Calculated properties

Calculations on Ni10SnSb in C2/m with r2SCAN yield a mean distance from Sb to its 12 nearest neighbours of 2.585 Å and a mean distance from Sn to its 12 nearest neighbours of 2.592 Å.